Calculated properties

compound; space group; case; theory; remark; result
CdGa₄; C2/m; -; PET-OMat-S (machine-learned potential); -; E_f 0.04 eV per atom
ZnHgCdBeS₄; Pm; -; GW (G0W0 from r²SCAN); -; computed band gap E_g 2.50 eV
ordered W₀.₅Mo₀.₅; P2₁/m; -; hybrid DFT (HSE06); doubtful: it includes the strain energy of another functional's geometry; E_f 0.01 eV per atom
Zn₃Hf; Pm3̄m; same cell size and shape as NbZn₃; DFT-LDA; -; "C44 106.8 GPa; ν_VRH 0.326; polycrystalline longitudinal sound velocity 4.854 km/s; speed of sound (shear waves, polycrystal) 2.464 km/s; Debye temperature (elastic) 339.6 K"
FeB-type TiSi; Pnma; (001) in-plane biaxial strain of -0.5%; DFT (r2SCAN); without LO-TO splitting; highest phonon wavenumber at q = 0 (without LO–TO splitting) 472 cm⁻¹
In₃Zr; Fmmm; -; SG4; -; electronic DOS in a window of about ±0.4 eV centered on the Fermi energy 0.387 states/eV per atom
ordered MgYCuAs₀.₅P₁.₅; Cm; -; hybrid DFT (HSE06); doubtful; CBM effective mass 0.49 m_e
Al₃BN₃P; P3m1; same cell size and shape as Ga₃BN₃P; DFT (PBEsol); -; computed minimum direct energy gap 1.067 eV